First-principles data

| Compound | Space group | System | Method | Remark | Result | observed |
|---|---|---|---|---|---|---|
| cubic Ta15W | #221 | vanadium atom occupying a Ta lattice site (site 1 of 4), 1/30 substitution | r2SCAN | - | density of electronic states g(E) within roughly 0.4 eV on either side of the Fermi level 1.222 states/eV per atom | - |
| trigonal Sn6Ge5Si | #156 | Ga_Sn (site 4 of 6), 1/24 substitution | r2SCAN | - | lattice parameter along the a axis 4.279 angstrom; unit-cell edge length c 21.44 angstrom; mean distance between the dopant and its 4 nearest neighbours 2.557 angstrom; per-atom volume change ΔV/V_0 -1.147 % | - |
| trigonal Zn8Se3Te5 | #156 | Sb_Te (site 5 of 5), 1/15 substitution | LDA | doubtful | total magnetization of the cell 0.000 Bohr magnetons; largest local spin magnetic moment μ_spin 0.000 Bohr magnetons | - |
| tetragonal SrIr2Ge2 | #139 | - | PET-OMAD-S (machine-learned potential) | - | formation energy -0.7 eV atom⁻¹ | - |
| monoclinic TiNi2Te3 | #11 | Nb_Ti, 1/4 substitution | r2SCAN+rVV10 | - | density of electronic states g(E) within roughly 0.4 eV on either side of the Fermi level 0.735 states/eV per atom | - |
| (100) orthorhombic LiCe2O3H surface | #71 | film thickness 5.2 Å | BEEF-vdW | doubtful: it includes the strain energy of another functional's geometry | specific surface energy 1.3 J m-2 | - |
| (001) tetragonal LaCo4B4 surface | #86 | film thickness 5.6 Å | MS-PBEl | - | density of electronic states g(E) within roughly 0.2 eV on either side of the Fermi level 0.718 states/eV per atom | - |
| ZrIrIn5 | P4/mmm | neutral Zr vacancy, 28-atom cell, from the pure elements | r2SCAN+SOC | - | formation enthalpy 0.4 eV | - |
| tetragonal TiGeO4 | #88 | - | HSE06 | - | C44 13.84 GPa; Voigt-Reuss-Hill Poisson ratio ν_VRH 0.391 | - |
| rhombohedral Zn6S5Te | #146 | Cl_S (site 3 of 3), 1/20 substitution | r2SCAN | - | energy of substitution 1.9 eV | - |
| orthorhombic MoPd5Cu2 | #69 | - | PBEsol | doubtful: it relaxed to a cell whose proportions differ from the given one's by over 8% | density of electronic states g(E) within roughly 0.4 eV on either side of the Fermi level 0.769 states/eV per atom | - |
| rhombohedral CsRbI2Cl12 | #166 | - | PBEsol | - | hole effective mass (harmonic mean over directions) 1.014 m₀; polycrystalline shear modulus in the Voigt-Reuss-Hill approximation 3.62 GPa; Hill-averaged Young's modulus 9.47 GPa; C11 10.97 GPa; C12 4.95 GPa; C13 4.98 GPa | - |
| (010) orthorhombic MnFe5Al6 surface | #65 | film thickness 18.2 Å | PBEsol | - | density of electronic states g(E) within roughly 0.2 eV on either side of the Fermi level 0.965 states/eV per atom; spin polarization around the Fermi energy -52.53 %; largest local spin magnetic moment μ_spin 2.422 Bohr magnetons | - |
| tetragonal dinickel silicide (Ni2Si) | #129 | (100) face, film thickness 5.1 Å | MS1 | - | work function Φ 4.7 eV | Ni2Si (Pnma): work function = 4.94 eV |
| orthorhombic KAg3ZrSe2S2 | #35 | - | r2SCAN | - | hole effective mass (harmonic mean over directions) 0.918 m₀; mixing energy relative to KAg3ZrSe4 and KAg3ZrS4 in the P-43m structure -8.55 meV atom⁻¹ | - |
| chalcopyrite zinc tin phosphide | - | - | HSE06 | - | calculated width of the largest electronic gap close to E_F 1.758 eV; calculated ε(lowest unoccupied) − ε(highest occupied) 1.758 eV | band gap = 1.66 eV |